Within r2SCAN-D4//ωB97X-D3(BJ), gaseous PhEt (name: ethylbenzene) is found to have an adiabatic ionization potential of 8.44 eV.
gaseous PF2Br (name: bromodifluorophosphine) was studied in ωB97M-V//ωB97X-D3(BJ) (remark: not checked against measurements), where its adiabatic ionization potential equals 10.43 eV, its EA_adiab equals 0.87 eV and its first VDE of the corresponding monoanion equals 3.53 eV.